{"compound": "Pd₅Se₄", "space_group": "P2₁/c", "system": "(001)-oriented surface, 10.8-Å-thick slab", "method": "PBEsol", "average nearest-neighbor distance [angstrom]": 2.417, "slab thickness between the outermost nuclei [angstrom]": 8.812, "minimum nearest-neighbour distance [angstrom]": 2.394}
{"compound": "Ti2BN", "space_group": "Cmcm", "system": "(001) surface, 4.5 Å film", "method": "HISS", "density of states within about 0.2 eV of the Fermi energy [states/eV per atom]": 0.297}
{"compound": "EuZn₂SiGe", "space_group": "Cmcm", "method": "HSE06", "net magnetic moment μ [μB/atom]": 1.40}
{"compound": "La₂PtPdAsP", "space_group": "Cm", "method": "r2SCAN", "ΔHf [eV/atom]": -1.48}
{"compound": "Hf₄TaN₄", "space_group": "I4/m", "system": "(001)-oriented surface, 9.1-Å-thick slab", "method": "SCAN+rVV10", "remark": "doubtful: it includes the strain energy of another functional's geometry", "surface energy per unit area [J/m^2]": 2.03}
{"compound": "LaNiSiN", "space_group": "P4/nmm", "system": "(100) surface, 5.7 Å film", "method": "HSE06", "remark": "doubtful: it includes the strain energy of another functional's geometry", "surface energy per unit area [J/m^2]": 1.58}
{"compound": "Nb₂Ru₃In", "space_group": "P4/mmm", "system": "neutral Ru antisite on the In site (Ru_{In}), 24-atom supercell, elemental reference states", "method": "HSE06", "remark": "doubtful: it includes the strain energy of another functional's geometry", "E_form [eV]": 1.90}
{"compound": "Ag15In4Bi", "space_group": "P4/mmm", "method": "PBEsol", "remark": "doubtful", "density of states within about 0.4 eV of the Fermi energy [states/eV per atom]": 0.311}
{"compound": "Ag₂ZrCl₆", "space_group": "R-3", "method": "r2SCAN", "ΔHf [eV/atom]": -1.44}
{"compound": "HgZnC₄N₄Se₄", "space_group": "I-4", "system": "Si-for-C substitution (Si_{C}), sublattice concentration 1/8", "method": "r2SCAN+rVV10", "remark": "doubtful: it includes the strain energy of another functional's geometry", "ΔE_sub [eV]": 0.89}
{"compound": "Ti₅Nb₅Mo₂", "space_group": "C2/m", "method": "r2SCAN", "a [angstrom]": 9.710, "lattice parameter b [angstrom]": 4.612, "lattice constant c [angstrom]": 9.830}
{"compound": "ZrAuIn", "system": "(10-10)-oriented slab, thickness ≈ 12 Å, indices referred to the ordered cell, Ag substituted for the outermost Au", "method": "PBEsol", "density of states within about 0.2 eV of the Fermi energy [states/eV per atom]": 0.832}
{"compound": "Ti₄TaAl₅", "space_group": "P2/m", "system": "(110)-oriented surface, 5.2-Å-thick slab", "method": "r2SCAN", "calculated electronic band gap [eV]": 0.00}
{"compound": "V₄PdAu₃Ni₁₆", "space_group": "P-43m", "method": "PBEsol", "calculated electronic band gap [eV]": 0.00}
{"compound": "NiV₂O₆", "space_group": "Amm2", "system": "(010)-oriented surface, 10.7-Å-thick slab", "method": "HSE06", "net magnetic moment μ [μB/atom]": 0.22}
{"compound": "VS", "space_group": "P-6m2", "system": "(11-20)-oriented surface, 9.3-Å-thick slab", "method": "MACE-MPA-0 (machine-learned potential)", "surface energy per unit area [J/m^2]": 0.92}
{"compound": "Sc3MnAl3Si2", "space_group": "P-62m", "system": "(10-10) surface, 17.1 Å film", "method": "HSE06", "remark": "not the ground state", "density of states within about 0.2 eV of the Fermi energy [states/eV per atom]": 0.368, "spin polarisation in the vicinity of the Fermi level [%]": -28.07, "highest spin moment of any atom [μB]": 3.520}
{"compound": "Ra₂TlTaO₆", "space_group": "Fm-3m", "system": "(110)-oriented surface, 6.0-Å-thick slab", "method": "HSE06", "calculated electronic band gap [eV]": 1.87}
{"compound": "Mg₃Pt₇", "space_group": "C2/m", "method": "r2SCAN+D3(BJ)", "density of states within about 0.2 eV of the Fermi energy [states/eV per atom]": 0.595}
{"compound": "Ru₄RhNi", "space_group": "P3m1", "method": "HISS", "density of states within about 0.2 eV of the Fermi energy [states/eV per atom]": 0.679}
{"compound": "wolframite-type GaNbO₄", "system": "(010)-oriented surface, 16.7-Å-thick slab", "method": "PBEsol", "electron affinity [eV]": 4.55}
{"compound": "Hf4Zr3C7", "space_group": "R-3m", "system": "neutral Zr-on-Hf antisite (site 1 of 2), 42-atom cell", "method": "HSE06", "density of states within about 0.4 eV of the Fermi energy [states/eV per atom]": 0.107}
{"compound": "Ti₂Co₃Si", "space_group": "P6₃/mmc", "method": "SG4", "density of states within about 0.4 eV of the Fermi energy [states/eV per atom]": 1.079}
{"compound": "Ca₂Y₃LuO₈", "space_group": "Cm", "method": "PBEsol", "ΔHf [eV/atom]": -3.44}